{"formula": "monoclinic zirconia", "sg": "P2_1/c, No. 14", "case": "Si_Zr-V_O associate, charge +2, at a 4-fold site of O and a 3-fold site of O, C1 symmetry, local vibrational mode: the highest of 2, mainly a stretch of O-Si", "xc": "r2SCAN", "remark": "may lie within the host's longitudinal optical band", "normalized kinetic energy distribution (KED) weight in the mode for a neighboring O atom 1.66 Å away from the defect's Si": 0.50, "mode kinetic energy fraction on the defect Si": 0.20, "normalized kinetic energy distribution (KED) weight in the mode for a neighboring O atom 1.67 Å away from the defect's Si": 0.16}
{"formula": "m-hafnium oxide", "case": "Nb_Hf-Si_Hf associate, charge 0, C1 symmetry, local vibrational mode: the highest of 2, mainly a stretch of O-Si", "xc": "r2SCAN", "normalized kinetic energy distribution (KED) weight in the mode for a neighboring O atom 1.64 Å away from the defect's Si": 0.74, "mode kinetic energy fraction on the defect Si": 0.18, "normalized kinetic energy distribution (KED) weight in the mode for a neighboring O atom 1.71 Å away from the defect's Si": 0.04}
{"formula": "MgO", "sg": "Fm-3m", "case": "B on Mg's site next to a vacancy of Mg, charge -1, Cs symmetry, local vibrational mode: the 2nd highest of 4", "xc": "r2SCAN", "mode kinetic energy fraction on the defect B": 0.65, "fraction of the mode's kinetic energy on an O atom 1.39 Å from the defect's B (larger fraction of 2 such atoms)": 0.14, "proportion of the vibrational mode's kinetic energy carried by an O neighbour 1.39 Å away from the B of the defect (lesser share of 2 such neighbours)": 0.14, "normalized kinetic energy distribution (KED) weight in the mode for a neighboring O atom 1.46 Å away from the defect's B": 0.03, "angle between ⟨111⟩ and the displacement of the defect B atom [degrees]": 25}
{"formula": "alpha-gallium nitride", "case": "B_Ga-V_Ga associate, charge -1, C1 symmetry, local vibrational mode: the 6th highest of 6 found about its light atoms, mostly of atoms other than the defect's B, in a phonon gap", "xc": "r2SCAN", "normalized kinetic energy distribution (KED) weight in the mode for a neighboring N atom 1.59 Å away from the defect's B": 0.50, "mode kinetic energy fraction on the defect B": 0.09, "fraction of the mode's kinetic energy on a nearby Ga atom": 0.07, "normalized kinetic energy distribution (KED) weight in the mode for a neighboring N atom 1.66 Å away from the defect's B": 0.06}
{"formula": "zincblende gallium arsenide", "sg": "F-43m, No. 216", "case": "N_As-O_As associate, charge +1, Cs symmetry, local vibrational mode: the 2nd highest of 6", "xc": "r2SCAN", "mode kinetic energy fraction on the defect N": 0.94, "angle between ⟨110⟩ and the displacement of the defect N atom [degrees]": 0}
{"formula": "bixbyite yttrium oxide", "case": "Al_Y-V_O associate, charge +2, C1 symmetry, local vibrational mode: the highest of 3", "xc": "r2SCAN", "remark": "the structure may be metastable in r2SCAN", "mode kinetic energy fraction on the defect Al": 0.34, "normalized kinetic energy distribution (KED) weight in the mode for a neighboring O atom 1.82 Å away from the defect's Al": 0.25, "normalized kinetic energy distribution (KED) weight in the mode for a neighboring O atom 1.86 Å away from the defect's Al": 0.07, "fraction of the mode's kinetic energy on an O atom 1.83 Å from the defect's Al (larger fraction of 2 such atoms)": 0.05, "proportion of the vibrational mode's kinetic energy carried by an O neighbour 1.83 Å away from the Al of the defect (lesser share of 2 such neighbours)": 0.03, "fraction of the mode's kinetic energy on a nearby O atom": 0.03}
{"formula": "sphalerite zinc telluride", "case": "N_Te-V_Te associate, charge +1, Cs symmetry, local vibrational mode: the 5th highest of 6 found about its light atoms, mostly of atoms other than the defect's N, in a phonon gap", "xc": "r2SCAN", "remark": "the structure may be metastable in r2SCAN; further local modes may be missing", "squared amplitude of the normalized mass-weighted eigenvector on a Zn atom 1.93 Å from the defect N": 0.20, "fraction of the mode's kinetic energy on a nearby Zn atom (larger contribution of 2 such atoms)": 0.07, "fraction of the mode's kinetic energy on a nearby Zn atom (smaller contribution of 2 such atoms)": 0.07, "squared amplitude of the normalized mass-weighted eigenvector on a Zn atom 2.01 Å from the defect N": 0.06, "higher of the kinetic energy distribution (KED) fractions for the 2 zinc atoms 1.99 Å from the defect's nitrogen": 0.06, "fraction of the mode's kinetic energy on a Zn atom 1.99 Å from the defect's N atom (smaller fraction of 2 such atoms)": 0.04}
{"formula": "zinc-blende InP", "sg": "F-43m", "case": "Li on In's site, charge -2, Td symmetry, local vibrational mode: the 3rd highest of 3, 3-fold degenerate, in a phonon gap", "xc": "r2SCAN", "fraction of the mode's kinetic energy on a nearby In atom (2nd largest contribution among 3 such atoms)": 0.03, "normalised kinetic energy distribution (KED) weight of the In atom contributing 3rd most to the mode out of 3 nearby": 0.03}
{"formula": "zincblende zinc selenide", "sg": "F-43m, No. 216", "case": "In_Zn-H_i associate, charge 0, C3v symmetry, local vibrational mode: the 2nd highest of 2, a bend or wag of H across its bond to In, 2-fold degenerate", "xc": "r2SCAN", "mode kinetic energy fraction on the defect H": 0.98}
{"formula": "2H-WS2", "sg": "P63/mmc", "case": "C on S's site next to a vacancy of W, 2H polytype, at the measured lattice, charge 0, C1 symmetry, local vibrational mode: the 6th highest of 6, mostly of atoms other than the defect's C, in a phonon gap", "xc": "r2SCAN", "normalized kinetic energy distribution (KED) weight in the mode for a neighboring S atom 1.79 Å away from the defect's C": 0.36, "normalized kinetic energy distribution (KED) weight in the mode for a neighboring S atom 1.81 Å away from the defect's C": 0.27, "fraction of the mode's kinetic energy on a nearby W atom": 0.09, "mode kinetic energy fraction on the defect C": 0.09, "normalized kinetic energy distribution (KED) weight in the mode for a neighboring S atom 1.80 Å away from the defect's C": 0.04, "squared amplitude of the normalized mass-weighted eigenvector on a W atom 2.21 Å from the defect C": 0.04}
{"formula": "cuprite (cuprous oxide)", "case": "H_i, charge 0, D2d symmetry, local vibrational mode: the 2nd highest of 2 found about its light atoms, 2-fold degenerate", "xc": "r2SCAN", "remark": "may lie within the host's longitudinal optical band", "mode kinetic energy fraction on the defect H": 0.45, "fraction of the mode's kinetic energy on a nearby O atom (larger contribution of 2 such atoms)": 0.15, "fraction of the mode's kinetic energy on a nearby O atom (smaller contribution of 2 such atoms)": 0.12}
{"formula": "cubic cadmium telluride", "case": "Ag_Cd-Na_Cd associate, charge 0, Cs symmetry, local vibrational mode: the 3rd highest of 4 found about its light atoms", "xc": "r2SCAN", "remark": "may lie within the host's longitudinal optical band", "mode kinetic energy fraction on the defect Na": 0.14, "higher of the kinetic energy distribution (KED) fractions for the 2 cadmium atoms 3.35 Å from the defect's sodium": 0.11, "fraction of the mode's kinetic energy on a Cd atom 3.35 Å from the defect's Na atom (smaller fraction of 2 such atoms)": 0.10, "fraction of the mode's kinetic energy on a nearby Cd atom": 0.09, "normalized kinetic energy distribution (KED) weight in the mode for a neighboring Ag atom 3.18 Å away from the defect's Na": 0.06, "higher of the kinetic energy distribution (KED) fractions for the 2 tellurium atoms 3.12 Å from the defect's sodium": 0.05}